First-principles data

crystal, case, functional, remark, initial-state O 1s binding-energy shift (relative to its element's mean in the defect-free film) [eV], initial-state O 1s binding-energy shift (relative to the same atom without the defect) [eV]
InGaZnO4 with an amorphous structure, "O atom (bonded to 1 In and 3 Ga; 2.88 Å from the defect) at interstitial H (charge +1; as a hydroxyl; nearest metals In at 2.5 Å, In at 2.7 Å, Ga at 2.7 Å, Ga at 2.9 Å and In at 3.1 Å)", r2SCAN meta-GGA, "not checked against measurements; a learned potential made the glass; without the cell's charged background, about 0.2 eV higher per unit of positive charge; with the core hole its sign may differ", 0.49, 0.04